{"compound": "N diffusion along the coincidence interface of Mo(110) with bcc Ta(110)", "system": "9:8 surface cells in registry, relative rotation 19.5°, tantalum strained by 1.1% and 1.1%", "method": "r2SCAN", "remark": "this method missed its lab check; an idealized interface; metastable, as the host can rebuild around the defect; the defect probably lies lower away from the interface; an atom of the conductor has entered the other material", "energy change on segregation from the lowest-energy site in bulk Mo (negative if energetically favourable) [eV]": -2.21}
{"compound": "amorphous 5:1:3 indium-gallium-zinc oxide", "system": "O atom (bonded to 3 In and 1 Zn at 1.99 to 2.35 Å), melt-quench model no. 6, without defects", "method": "HSE06 on r2SCAN geometries", "remark": "such values missed their lab check; a learned potential made the glass", "¹⁷O quadrupolar coupling constant C_Q [MHz]": 3.10}
{"compound": "bare Si0.5Ge0.5(100), with buckled dimers (p(2×2))", "system": "B atom (in BCl2; bonded to 2 Cl, and to Ge of the surface) of reacted BCl3 (split into BCl2 (on Ge) and Cl (on Si)), coverage 0.82 per nm²", "method": "r2SCAN ΔSCF on r2SCAN+rVV10 geometries", "remark": "not checked against measurements; one random arrangement of the alloy; other products may be lower", "B 1s CLS in the initial-state approximation, relative to B bonded to 3 Cl in an isolated BCl3 molecule [eV]": -0.86}
{"compound": "OH-terminated α-Al2O3(0001) with 15.3 bridging OH nm⁻²", "system": "band of the skeletal bend at CH bonded to two C (mixed with the C-C stretch of CH bonded to two C; skeletal bend at C bonded to two C and Si; the 2nd highest in wavenumber of 4 such; one mode per cell) at the reacting site after the step O-H* + SiPh(OMe)3 → O-SiPh(OMe)2* + MeOH, cell covering 1.4 square nanometres", "method": "r2SCAN+rVV10", "remark": "such values missed their lab check in r2SCAN+rVV10; the product may have lower forms", "vibrational frequency in the harmonic approximation [cm-1]": 1017, "vibrational wavenumber in the harmonic approximation with hydrogen exchanged for deuterium [cm-1]": 974}
{"compound": "Rh", "space_group": "Fm-3m", "system": "cleavage through a sheet of Pt on Rh sites in the (111) plane, 4.0 Pt per nm² or 1 per 4 primitive cells of the plane, neutral cell, cut between atomic planes 2.19 Å apart, with Pt in the crystal before cleaving", "method": "r2SCAN", "remark": "r2SCAN probably overstates the clean faces' magnetism; estimated from the stress that remains", "sheet-normal dilatation [angstrom]": 0.03}
{"compound": "amorphous phase of CaMgSi2O6", "system": "reaction Si-O + HF → Si-F + H-O of one molecule with one Si-O bond, average of 3 typical bonds", "method": "r2SCAN+rVV10", "remark": "this method missed its lab check on reaction energies; a learned potential made the glass; the search is unsure in glasses with a metal; many such bonds gave no path", "energy of the product minus that of the free molecule plus the empty glass [eV]": -0.15}
{"compound": "AlSb", "space_group": "F-43m", "system": "Fe on Al's site, neutral, 5 unpaired electrons", "method": "r2SCAN", "Fe-Sb bond length (4 nearest Sb atoms) [angstrom]": 2.64, "Fe–Sb bond-stretching force constant (4 nearest Sb neighbours) [eV/Å²]": 4.5}
{"compound": "Hf diffusion along the coincidence interface of Rh(111) with Al-terminated α-Al2O3(0001)", "system": "matched at 3:1 surface cells, rotated by 30°, Al2O3 strained by -2.2% and -2.2%", "method": "PBEsol", "remark": "the same calculation in r2SCAN missed its lab check; an idealized interface; the cell's two interfaces act on each other across the thin layer", "energy penalty for substitutional occupancy by Hf relative to its most stable state there [eV]": 0.00, "energy of the Hf–vacancy complex on Rh sites above the most stable Hf configuration there [eV]": 0.71}
{"compound": "vapor-phase ligand metathesis of TiF4 with BBr3 giving TiBrF3 and BBr2F", "method": "r2SCAN-D4//ωB97X-D3(BJ)", "remark": "not checked against measurements", "activation enthalpy at 298 K relative to the separated reactants on the singlet surface [kJ mol⁻¹]": 16.6}
{"compound": "aqueous cleavage of the Si-C bond of Si(OH)F2-CH2SiH3 (a cluster model of SiC or SiCO) by water (helped by ethylenediamine)", "system": "3 additional explicit water molecules, 1 M etchant, associative mechanism", "method": "r2SCAN-D4/SMD//B3LYP-D4", "remark": "this method missed its lab check; the change with temperature is unreliable", "log10 of the Eyring rate constant per bond (s⁻¹) at 80 °C and 1 M etchant": -5.1}
{"compound": "zincblende boron phosphide", "system": "point defect Al_i, defect charge +2, spin magnetic moment 1 μ_B", "method": "PBEsol", "remark": "from a small supercell, whose images affect the defect strongly; sensitive to a small gap between the defect's levels", "Al–B bond-stretching force constant (4 nearest B neighbours) [eV/Å²]": 8.7, "Al–P bond-stretching force constant (6 nearest P neighbours) [eV/Å²]": 6.5}
{"compound": "reaction TaCp2(NH)* → TaCp2N* + H* on N-terminated ε-TaN(10-11)", "method": "rev-vdW-DF2", "TS N···H distance (bond cleavage) [angstrom]": 1.40, "imaginary frequency of the transition state (magnitude, rigid slab) [cm-1]": 1436, "Bader charge on the adsorbate in the transition state (net) [e]": -1.06, "ZPE correction to E_a,fwd [eV]": -0.17}
{"compound": "In_Zn-doped MgZnO2 (Pmc21) at 6.25% site fraction, 1.3×10²¹ In/cm³", "system": "ordered alloy phase, periodic dopants in the neutral charge state, undoped r2SCAN lattice vectors, spin-orbit effects omitted", "method": "TASK on r2SCAN geometries", "remark": "the same calculation in HSE06 missed its lab check", "absorption-edge blueshift of the pristine host in the rigid-band approximation (RBA) at equivalent electron doping [eV]": 1.032, "m*_e,opt of the undoped host in the RBA at matched carrier density [m_0]": 0.515, "unscreened ħω_p (undoped host, rigid bands, same electron concentration) [eV]": 1.88}
{"compound": "Mg-substituted InSb (F-43m, 6.25% Mg occupancy on the In site, 9.0×10²⁰ cm⁻³)", "system": "periodic dopant array, charge state q = 0, cell fixed to the undoped r2SCAN+rVV10 lattice, no SOC", "method": "LAK on r2SCAN geometries", "remark": "not checked against measurements", "E_V(doped) − E_V(undoped) with the host cores aligned [eV]": 0.052, "unfolded weight at the valence band edge E_v [%]": 99, "Mg-projected weight of the valence-band edge [%]": 0.4, "conduction-band shift ΔE_c relative to the undoped crystal, aligned at the host cores [eV]": 0.179, "Bloch spectral weight of the CB edge [%]": 95, "CBM weight on Mg [%]": 0.8}
{"compound": "uncoated NiAl(110) substrate", "system": "ordered monolayer of the carboxylic acid C12H24O3 (R-COOH → RCOO* + ½ H2, R = 11-hydroxyundecyl)", "method": "BEEF-vdW on rev-vdW-DF2 geometries", "remark": "this kind of calculation missed its lab check", "packing density with the lower energy per molecule (3.46 vs. 4.33) [molecules/nm²]": 4.33}
{"compound": "first transition state in the aqueous cleavage of the Si-O bond of Si(CH3)2(OH)-OSiH3 (a cluster model of a low-k organosilicate) by HF2⁻ with NH4⁺", "system": "3 further explicit waters, etchant at 1 mol/L, its parts already together, associative path; at this point: Si-F forms", "method": "B3LYP-D4/C-PCM", "Si–O(leaving group) distance [angstrom]": 1.745, "abs(ν_imag) [cm-1]": 131, "r(Si–F, forming) [angstrom]": 2.162, "∠(forming bond, bond to LG) [degrees]": 171}